Calculated properties

At the r2SCAN level, Nb3C2 [R-3c] shows an intrinsic resistivity at 300 K of 54.5 micro-ohm cm.

At the r2SCAN level, PbAg2SrS4 [I-42m] (uniaxial strain ∥ [100]: +1.5%) shows a computed band gap of 0.00 eV.

At the HSE06 level, Mg3STe2 [Imm2] (remark: without LO-TO splitting) shows a highest Γ-point phonon frequency of 325 1/cm.

At the LDA level, Ga5InPSb5 [P3m1] (at the lattice parameters of InGa5PAs5) shows a computed band gap of 0.00 eV.

According to PBEsol+D4+SOC, Ra2SeF2 [I4/mmm] (remark: without LO-TO splitting) has a highest Γ-point phonon frequency of 261 1/cm.

At the BEEF-vdW level, ZnPbSeTe [R3m] shows a formation energy per atom of -0.43 eV atom⁻¹.

In experiments on unstrained CaO (Fm-3m), the static permittivity is 11.8 (ceramic, at 1 MHz). According to r2SCAN, lime (calcium oxide) ([110]–[001] shear strain: +1.8%) has an ε_s of 14.0.

According to r²SCAN+SOC, Au4Ag2ZnCd [I4/mmm] (+1% uniaxial strain along [110]) has an average DOS within approximately ±0.2 eV of the Fermi level of 0.280 states/eV per atom.

According to TM, RhRbTe2 [R-3m] has a cell volume per atom of 28.8 Å³ per atom.

At the PET-OMAD-S (machine-learned potential) level, Zn2CuGe [Pmm2] (remark: doubtful: it relaxed to a cell whose proportions differ from the given one's by over 8%) shows a formation energy per atom of 0.08 eV atom⁻¹.

According to PET-MAD-S 1.6 (machine-learned potential), Al3GaP2As2 [Pmm2] has an average κ_L at 300 K of 37.51 W/mK and a κ_l,avg (300 K, no isotope scattering) of 37.91 W/mK.

At the PET-MAD-S 1.6 (machine-learned potential) level, CaNaAt3 [P63/mmc] shows a cell volume per atom of 48.1 Å³ per atom.

According to LDA, SnAg2Te3 [Cmc21] has a cell volume per atom of 31.9 Å³ per atom.

At the HISS level, Be2Mg2STe3 [Pmm2] (remark: without LO-TO splitting) shows a highest Γ-point phonon frequency of 519 1/cm.

According to PBEsol, MgRb2Cl4 [I4/mmm] has a maximum zone-centre vibrational frequency of the computational cell of 283.0 1/cm.

According to r²SCAN+SOC, HfPd6Zn [P4/mmm] has a formation energy per atom of -0.63 eV atom⁻¹.

According to PBEsol+SOC, NiCo3Fe2 [P4mm] has an average DOS within approximately ±0.2 eV of the Fermi level of 1.002 states/eV per atom, a largest atomic spin magnetic moment of 2.512 Bohr magnetons and a maximum magnitude of the site-projected orbital moment of 0.083 Bohr magnetons.

According to HSE06, IrNa4O4 [C2/m] has an electron effective mass of 1.74 m_0.

According to PBEsol, Ni5Ag [Pmmm] (at the lattice parameters of AgCu5) has an average DOS within approximately ±0.2 eV of the Fermi level of 1.676 states/eV per atom, a spin polarization near E_F of -78.13 % and a largest atomic spin magnetic moment of 0.692 Bohr magnetons.

According to PET-OMAD-S (machine-learned potential), InIrBe4 [F-43m] has a longitudinal sound speed in the polycrystalline material of 5.690 km/s, a polycrystalline transverse sound velocity of 3.293 km/s and a Debye temperature Θ_D from the average sound velocity of 495.7 K.

At the r²SCAN+D3(BJ)-ATM level, Mg5S4Te [I-4m2] (+2% biaxial strain in the (001) plane, other dimensions held) shows a lowest q = 0 optical phonon frequency ν_opt (minus sign if imaginary) of 57.43 1/cm, an average high-frequency dielectric constant of 4.076, a mean long-wavelength refractive index of 2.019 and a birefringence n_∥ − n_⊥ relative to the optic axis of -0.005.

According to rSCAN, NaCsS [P4/nmm] has a computed band gap of 3.05 eV.

According to r2SCAN, Y2RhGe [Amm2] has a lowest q = 0 optical phonon frequency ν_opt (minus sign if imaginary) of 81.44 1/cm.

According to PBEsol, bismuth dioxide [C2/c] (under uniaxial strain of +3% in the [001] direction, other dimensions fixed) has an E_strain of 6.295 meV per atom and a uniaxial normal stress (compression negative) of 4.652 GPa.

According to r2SCAN, half-Heusler NbIrGe [F-43m] (+3% uniaxial strain along [111], other dimensions held) has an E_strain of 15.89 meV per atom and a uniaxial normal stress (compression negative) of 9.413 GPa.

According to PBEsol, HfV3P2 [I4mm] (-0.75% biaxial strain in the (110) plane) has a lowest q = 0 optical phonon frequency ν_opt (minus sign if imaginary) of 127.3 1/cm.

According to SevenNet-l3i5 (machine-learned potential), SrLiAuGeS2Se2 [P1] has a formation energy per atom of -0.91 eV atom⁻¹.

According to PET-OMAD-S (machine-learned potential), TiWNbC3 [Cm] (remark: without LO-TO splitting) has a highest Γ-point phonon frequency of 640 1/cm.

At the PET-OMat-S (machine-learned potential) level, Zn2BeSeTeS [Cm] shows a Voigt–Reuss–Hill shear modulus of 31.08 GPa, an E_VRH of 79.14 GPa, a maximum zone-centre vibrational frequency of the computational cell of 517.5 1/cm, a ΔE_mix vs. P3m1 BeZn2SeTe2 and P3m1 BeZn2SeS2 of 17.96 meV per atom, a Poisson's ratio ν_H in the Hill approximation of 0.273 and a longitudinal sound speed in the polycrystalline material of 4.588 km/s.

According to PBEsol, LiNbPtHg [F-43m] has an electron effective mass of 2.50 m_0.

According to PBEsol+D3(BJ), B4PAs2Sb [Pmm2] (-0.5% biaxial strain in the (100) plane) has an E_strain of 0.848 meV per atom and an avg. in-plane stress (+ = tension) of -1.836 GPa.

According to HISS, MoRuAu [Fmm2] has an average DOS within approximately ±0.4 eV of the Fermi level of 0.589 states/eV per atom.